Calculated properties

We ran r²SCAN with spin–orbit coupling on electrons in Al2SbAs (space group P-4m2) and found that its thermopower at 900 K for a doping level of 1e+18 cm⁻³ is -480 uV/K, its thermopower at 900 K for a doping level of 1e+19 cm⁻³ is -300 uV/K and its thermopower at 900 K for a doping level of 1e+20 cm⁻³ is -162 uV/K.
We ran r²SCAN with spin–orbit coupling on holes in BiTaO4 (space group Pnna) and found that its thermopower at 900 K for a doping level of 1e+18 cm⁻³ is 794 uV/K, its thermopower at 900 K for a doping level of 1e+19 cm⁻³ is 596 uV/K, its thermopower at 900 K for a doping level of 1e+20 cm⁻³ is 397 uV/K and its thermopower at 900 K for a doping level of 1e+21 cm⁻³ is 200 uV/K.
When mobile electrons in TaBi$_{3}$O$_{7}$ (space group C222$_{1}$, orthorhombic) is calculated with r²SCAN with spin–orbit coupling, the thermopower at 900 K for a doping level of 1e+18 cm⁻³ is -751 uV/K, the thermopower at 900 K for a doping level of 1e+19 cm⁻³ is -553 uV/K, the thermopower at 900 K for a doping level of 1e+20 cm⁻³ is -354 uV/K and the thermopower at 900 K for a doping level of 1e+21 cm⁻³ is -158 uV/K.
We ran HSE06 with spin–orbit coupling on electrons in KClO4 (space group Pnma) and found that its thermopower at 900 K for a doping level of 1e+18 cm⁻³ is -563 uV/K, its thermopower at 900 K for a doping level of 1e+19 cm⁻³ is -366 uV/K and its thermopower at 900 K for a doping level of 1e+20 cm⁻³ is -180 uV/K.
We ran HSE06 with spin–orbit coupling on holes in GeS (space group P21/m) and found that its thermopower at 900 K for a doping level of 1e+18 cm⁻³ is 107 uV/K, its thermopower at 900 K for a doping level of 1e+19 cm⁻³ is 333 uV/K, its thermopower at 900 K for a doping level of 1e+20 cm⁻³ is 192 uV/K and its thermopower at 900 K for a doping level of 1e+21 cm⁻³ is 122 uV/K.
We ran r²SCAN with spin–orbit coupling on hole carriers in HfP$_{2}$O$_{6}$F$_{2}$ (space group P$\bar{3}$m1, trigonal) and found that its thermopower at 900 K for a doping level of 1e+18 cm⁻³ is 754 uV/K, its thermopower at 900 K for a doping level of 1e+19 cm⁻³ is 555 uV/K, its thermopower at 900 K for a doping level of 1e+20 cm⁻³ is 357 uV/K and its thermopower at 900 K for a doping level of 1e+21 cm⁻³ is 162 uV/K.
We ran HSE06 with spin–orbit coupling on electrons in SrTiN2 (space group P4/nmm) and found that its thermopower at 900 K for a doping level of 1e+18 cm⁻³ is -564 uV/K, its thermopower at 900 K for a doping level of 1e+19 cm⁻³ is -366 uV/K and its thermopower at 900 K for a doping level of 1e+20 cm⁻³ is -170 uV/K.
We ran r²SCAN with spin–orbit coupling on electrons in Cs2GeSe4 (space group C2/m) and found that its thermopower at 900 K for a doping level of 1e+18 cm⁻³ is -697 uV/K, its thermopower at 900 K for a doping level of 1e+19 cm⁻³ is -498 uV/K, its thermopower at 900 K for a doping level of 1e+20 cm⁻³ is -300 uV/K and its thermopower at 900 K for a doping level of 1e+21 cm⁻³ is -110 uV/K.
When mobile electrons in cubic PbCsCl$_{3}$ (space group Pm$\bar{3}$m, cubic) is calculated with HSE06 with spin–orbit coupling, the thermopower at 900 K for a doping level of 1e+18 cm⁻³ is -440 uV/K, the thermopower at 900 K for a doping level of 1e+19 cm⁻³ is -250 uV/K and the thermopower at 900 K for a doping level of 1e+20 cm⁻³ is -103 uV/K.
We ran HSE06 with spin–orbit coupling on mobile electrons in wurtzite-derived WZn$_{3}$N$_{4}$ and found that its thermopower at 900 K for a doping level of 1e+18 cm⁻³ is -807 uV/K, its thermopower at 900 K for a doping level of 1e+19 cm⁻³ is -609 uV/K, its thermopower at 900 K for a doping level of 1e+20 cm⁻³ is -411 uV/K and its thermopower at 900 K for a doping level of 1e+21 cm⁻³ is -219 uV/K.
We ran HSE06 with spin–orbit coupling on holes in ScAlCO (space group R-3m) and found that its thermopower at 900 K for a doping level of 1e+18 cm⁻³ is 616 uV/K, its thermopower at 900 K for a doping level of 1e+19 cm⁻³ is 445 uV/K, its thermopower at 900 K for a doping level of 1e+20 cm⁻³ is 247 uV/K and its thermopower at 900 K for a doping level of 1e+21 cm⁻³ is 66 uV/K.
We ran r²SCAN with spin–orbit coupling on holes in Cs2Te3 (space group Cmc21) (remark: The undoped crystal's own electrons and holes change the coefficient by 10 μV/K or more up to 10¹⁸ per cm³ at 600 K and up to 10¹⁹ at 900 K, and the second set's often at heavier doping and lower temperature too. Those values, of which some even have their sign reversed, hang on the gap, and on giving electrons and holes the same relaxation time. r2SCAN usually makes a gap too narrow. HSE06 gives these bands a gap of 1.08 eV) and found that its thermopower at 900 K for a doping level of 1e+18 cm⁻³ is -322 uV/K, its thermopower at 900 K for a doping level of 1e+19 cm⁻³ is 115 uV/K, its thermopower at 900 K for a doping level of 1e+20 cm⁻³ is 356 uV/K and its thermopower at 900 K for a doping level of 1e+21 cm⁻³ is 164 uV/K.
We ran r²SCAN with spin–orbit coupling on mobile electrons in antifluorite Rb$_{2}$O and found that its thermopower at 900 K for a doping level of 1e+18 cm⁻³ is -509 uV/K, its thermopower at 900 K for a doping level of 1e+19 cm⁻³ is -313 uV/K and its thermopower at 900 K for a doping level of 1e+20 cm⁻³ is -136 uV/K.
When hole carriers in BaLiPO$_{4}$ (space group P31c, trigonal) is calculated with HSE06 with spin–orbit coupling, the thermopower at 900 K for a doping level of 1e+18 cm⁻³ is 821 uV/K, the thermopower at 900 K for a doping level of 1e+19 cm⁻³ is 623 uV/K, the thermopower at 900 K for a doping level of 1e+20 cm⁻³ is 425 uV/K and the thermopower at 900 K for a doping level of 1e+21 cm⁻³ is 230 uV/K.
We ran HSE06 with spin–orbit coupling on mobile electrons in InNaS$_{2}$ (space group R$\bar{3}$m, rhombohedral) and found that its thermopower at 900 K for a doping level of 1e+18 cm⁻³ is -628 uV/K, its thermopower at 900 K for a doping level of 1e+19 cm⁻³ is -431 uV/K, its thermopower at 900 K for a doping level of 1e+20 cm⁻³ is -239 uV/K and its thermopower at 900 K for a doping level of 1e+21 cm⁻³ is -90 uV/K.
When hole carriers in HfOSe (space group P2$_{1}$3, cubic) is calculated with HSE06 with spin–orbit coupling, the thermopower at 900 K for a doping level of 1e+18 cm⁻³ is 666 uV/K, the thermopower at 900 K for a doping level of 1e+19 cm⁻³ is 468 uV/K, the thermopower at 900 K for a doping level of 1e+20 cm⁻³ is 274 uV/K and the thermopower at 900 K for a doping level of 1e+21 cm⁻³ is 111 uV/K.